Computed values

gaseous TiF4, name: titanium tetrafluoride
functional: CCSD(T)//ωB97X-D3(BJ)
remark: not checked against measurements; a large triples correction
VDE of the anion: 2.64 eV

gaseous ZrMeCl, name: chloro(methyl)zirconium
functional: r²SCAN-D4//ωB97X-D3(BJ)
remark: not checked against measurements
VDE of the anion: 0.98 eV

gaseous BF3(OH2), name: aquatrifluoroboron
functional: B2GP-PLYP-D3(BJ)//ωB97X-D3(BJ)
remark: not checked against measurements; not a one-electron transition, so may not be a spectrum's first strong band
vertical electron detachment energy of the weakly bound anionic fragment complex: 6.16 eV

gaseous Mo(EtCp)(NO), name: (ethylcyclopentadienyl)(nitrosyl)molybdenum
functional: ωB97M-V//ωB97X-D3(BJ)
remark: not checked against measurements; spin-contaminated
VDE of the anion: 1.48 eV

gaseous W(O)Me2, name: dimethyloxotungsten
functional: PBE0-D3(BJ)//ωB97X-D3(BJ)
remark: not checked against measurements
VDE of the anion: 0.99 eV

gaseous Mo(NtBu)2(NH2), name: amidobis(tert-butylimido)molybdenum
functional: B2GP-PLYP-D3(BJ)//ωB97X-D3(BJ)
remark: not checked against measurements; spin-contaminated
VDE of the anion: 1.13 eV

gaseous 2-C4F6, name: hexafluoro-2-butyne
functional: ωB97M-V//ωB97X-D3(BJ)
remark: not checked against measurements; unsure, as CCSD(T) disagrees
VDE of the anion: 2.53 eV

gaseous MoCl3(PMe3), name: trichloro(trimethylphosphine)molybdenum
functional: r²SCAN-D4//ωB97X-D3(BJ)
remark: not checked against measurements
VDE of the anion: 2.79 eV

gaseous CrO2, name: chromium dioxide
functional: CCSD(T)//ωB97X-D3(BJ)
remark: not checked against measurements; spin-contaminated
VDE of the anion: 2.49 eV

gaseous Co(NMe2), name: (dimethylamido)cobalt
functional: ωB97M-V//ωB97X-D3(BJ)
remark: not checked against measurements
VDE of the anion: 1.34 eV

gaseous FeOF, name: fluorooxoiron
functional: PBE0-D3(BJ)//ωB97X-D3(BJ)
remark: not checked against measurements
VDE of the anion: 2.45 eV

gaseous ZnEt2(OMe2), name: (dimethyl ether)diethylzinc
functional: B2GP-PLYP-D3(BJ)//ωB97X-D3(BJ)
remark: not checked against measurements; more diffuse functions might bind the anion more; the ion is at best metastable
vertical electron detachment energy of the weakly bound anionic fragment complex: 0.21 eV

gaseous MoOCl(NMe2), name: chloro(dimethylamido)oxomolybdenum
functional: CCSD(T)//ωB97X-D3(BJ)
remark: not checked against measurements
VDE of the anion: 1.52 eV

gaseous Rh(acac)(C2H4)2, name: (acetylacetonato)bis(ethylene)rhodium
functional: ωB97M-V//ωB97X-D3(BJ)
remark: not checked against measurements; spin-contaminated
VDE of the anion: 2.53 eV

gaseous IrO2(OH)2, name: dihydroxodioxoiridium
functional: r²SCAN-D4//ωB97X-D3(BJ)
remark: not checked against measurements; the double hybrid and the other functionals disagree
VDE of the anion: 4.42 eV

gaseous NiF2, name: nickel difluoride
functional: ωB97M-V//ωB97X-D3(BJ)
remark: not checked against measurements; an electronic state is unsure
VDE of the anion: 2.42 eV